{"formula": "tetragonal Pt1 Sb4 Zr2", "sg": "P4̄m2, tetragonal", "xc": "r2SCAN+rVV10", "formation energy [eV/atom]": -0.61}
{"formula": "tetragonal Ba1 Co2 Na1 O6", "sg": "P4/mmm, tetragonal", "xc": "a learned potential, on a structure that the potential relaxed and DFT didn't", "volume by a learned potential, on a structure that it relaxed and DFT didn't [Å³ per atom]": 11.15, "formation energy by a learned potential, on a structure that it relaxed and DFT didn't [eV per atom]": -1.376, "energy above rivals by a learned potential, on a structure that it relaxed and DFT didn't [meV per atom]": 298}
{"formula": "orthorhombic Au2 O3 Sb1", "sg": "Pmmm, orthorhombic", "xc": "r2SCAN+rVV10", "formation energy [eV/atom]": -0.60}
{"formula": "tetragonal Be1 Cl4 Li2", "sg": "I4̄2d, tetragonal", "xc": "r2SCAN", "net magnetic moment [μB/atom]": 0.00}
{"formula": "monoclinic Co2 Se3 Zr1", "sg": "P2₁/m, monoclinic", "xc": "r2SCAN+rVV10", "formation energy [eV/atom]": -0.80}
{"formula": "orthorhombic Na₂MnO₄ (disodium manganate)", "sg": "Cmcm, orthorhombic", "xc": "r2SCAN+U", "remark": "the magnetic order is undecided", "net magnetic moment [μB/atom]": 0.14}
{"formula": "monoclinic Al1 O3 V1", "sg": "C2/c, monoclinic", "xc": "r2SCAN+U", "shear modulus [GPa]": 83, "Young's modulus [GPa]": 218}
{"formula": "monoclinic Cs2 Fe2 O9 P1 V1", "sg": "C2/m, monoclinic", "xc": "r2SCAN+U", "formation energy [eV/atom]": -2.21}
{"formula": "rhombohedral Na1 Ni3 O12 Sr6", "sg": "R32, rhombohedral", "xc": "r2SCAN+U", "density [g/cm³]": 5.32, "energy above competing phases [meV/atom]": 15, "states at Fermi level [per eV per atom]": 0.37}
{"formula": "tetragonal In2 Si2 Sn3", "sg": "I4/mmm, tetragonal", "xc": "r2SCAN", "net magnetic moment [μB/atom]": 0.00}
{"formula": "BaTi4Cu2", "sg": "P4/mmm", "xc": "r2SCAN", "remark": "the magnetic order is undecided", "net magnetic moment [μB/atom]": 0.02}
{"formula": "MgSi7As2", "sg": "I-4m2", "xc": "r2SCAN+rVV10", "formation energy [eV/atom]": -0.12}